| Crystal | Space group | Functional | Volume [Å³ per atom] |
|---|---|---|---|
| BiClMn2 | No. 187 | DFT-PBE | 23.8 |